Calculated properties

transition-state theory on optB88-vdW//r2SCAN+rVV10 run on hydroxylated monoclinic HfO2(-111), with 2.3 terminal OH and 2.3 bridging OH per nm², HfCl4 adsorbed on a full inhibitor layer of aniline (bound by aniline + OH* → C6H6N* + H2O; 4.6 per nm²), less one molecule per cell,, 1.31 nm² cell, gas at 10 Pa (remark: not checked against measurements; with estimated vibrations) finished: log10 of the equilibrium fractional coverage by the intact molecule, ignoring reactions (250 °C) = -7.9
transition-state theory on rev-vdW-DF2//r2SCAN+rVV10 run on amorphous SiO2 with 4.1 OH per nm², reaction CoCp(CO)2 → Co(C5H5)(CO)* + CO (CoCp(CO)2 = dicarbonyl(cyclopentadienyl)cobalt) at a full inhibitor layer of bis(dimethylamino)dimethylsilane (bound by SiMe2(NMe2)2 + H* → SiC4H12N* + C2H7N; 2.1 per nm²), less one molecule per cell,, 1.45 nm² cell, gas at 10 Pa (remark: not checked against measurements; one patch of a glass that a learned potential made; the reference layer relaxed to a lower form; the slab has a lower form; with estimated vibrations) finished: log10 of the net rate per site in s⁻¹, ignoring competing reactions (150 °C) = -20.1, log10 of the net rate per site in s⁻¹, ignoring competing reactions (250 °C) = -16.2, log10 of the net rate per site in s⁻¹, ignoring competing reactions (350 °C) = -13.6
transition-state theory on optB88-vdW//r2SCAN+rVV10 run on clean TiN(100) surface, H2O adsorbed on a full inhibitor layer of trimethoxy(propyl)silane (bound by Si(nPr)(OMe)3 → SiC5H13O2* + CH3O*; 1.7 per nm²), 1.78 nm² cell (remark: r2SCAN+rVV10 missed its lab check on layers' densities and losses) finished: Arrhenius activation energy of molecular desorption (250 °C) = 0.47 eV, log10 of the rate constant of molecular desorption in s⁻¹ (150 °C) = 11.2, log10 of the rate constant of molecular desorption in s⁻¹ (250 °C) = 12.3, log10 of the rate constant of molecular desorption in s⁻¹ (350 °C) = 13.0